Calculated properties

With r2SCAN+rVV10, we obtain for the (2-10) face of ordered Cs2Te1.5S1.5 (P1) a surface energy per unit area of 0.30 J/m².
With r2SCAN, we obtain for the (20-21) face of CrVN2 (P-3m1) a surface energy per unit area of 2.35 J/m².
With r2SCAN, we obtain for the (110) face of iron monoaluminide (FeAl) (P4/mmm) a surface energy per unit area of 1.90 J/m².
With r2SCAN, we obtain for the (001) face of strontium metavanadate (SrV2O6) (Pnma) a surface energy per unit area of 0.54 J/m².
With r2SCAN+rVV10, we obtain for the (101) face of BaGa4 (I4/mmm) a surface energy per unit area of 0.99 J/m².
With r2SCAN+rVV10, we obtain for the (11-20) face of indium monotelluride (InTe) (R3m) a surface energy per unit area of 0.62 J/m².
Calculations on the (210) surface of ZnGa2SnN4 (Pc) with r2SCAN yield a surface energy per unit area of 1.75 J/m².
Calculations on the (112) surface of MnAg3 (I4/mmm) with r2SCAN yield a surface energy per unit area of 1.15 J/m².
Calculations on the (112) face of HgZnGeS4 (I-4) with r2SCAN+rVV10 yield a surface energy per unit area of 0.63 J/m².
Calculations on the (110) surface of CdIn2SnP4 (I-42m) with r2SCAN+rVV10 yield a surface energy per unit area of 0.84 J/m².
With r2SCAN, we obtain for the (01-12) face of Ir4Ge3Sb6Te3 (R-3) (remark: may be polar) a surface energy per unit area of 1.10 J/m².
With r2SCAN, we obtain for the (110) face of Ca2MoRe2O12 (C2/c) a surface energy per unit area of 0.30 J/m².
With r2SCAN, we obtain for the (100) face of β-cristobalite-type germanium dioxide (I-42d) (remark: perhaps lowered by a distortion) a surface energy per unit area of 0.80 J/m².
With r2SCAN, we obtain for the (110) surface of Sn4S5 (I4/m) a surface energy per unit area of 0.14 J/m².
With r2SCAN, we obtain for the (113) face of Na4Ag2O (P4/nmm) a surface energy per unit area of 0.32 J/m².
Calculations on the (010) face of CuC2H6SeCl (P2_1/c) with r2SCAN+rVV10 (remark: perhaps lowered by a distortion) yield a surface energy per unit area of 0.24 J/m².
With r2SCAN+rVV10, we obtain for the (530) face of ordered AlAs0.2P0.8 (Cmc2_1) a surface energy per unit area of 1.03 J/m².
With r2SCAN, we obtain for the (31-2) face of LuZr2NbO8 (C2) a surface energy per unit area of 1.33 J/m².
Calculations on the (30-31) face of lutetium bismuthide (LuBi) (P-6m2) with r2SCAN (remark: perhaps lowered by a distortion) yield a surface energy per unit area of 0.71 J/m².
With r2SCAN, we obtain for the (11-21) face of hexagonal ditantalum nitride (P-31m) a surface energy per unit area of 2.44 J/m².
Calculations on the (11-1) face of Li3CaSbO5 (P-1) with r2SCAN yield a surface energy per unit area of 0.87 J/m².
Measurements on Ge (Fd-3m) find a surface energy of 1.06 J/m² ({111} implied). With r2SCAN, we obtain for the (20-21) face of 4H-germanium a surface energy per unit area of 1.13 J/m².
Calculations on the (23-50) face of TlMo3Te3 (P6_3/m) with r2SCAN+rVV10 yield a surface energy per unit area of 0.32 J/m².
With r2SCAN, we obtain for the (130) face of Hf3Ge (P4_2/n) a surface energy per unit area of 1.99 J/m².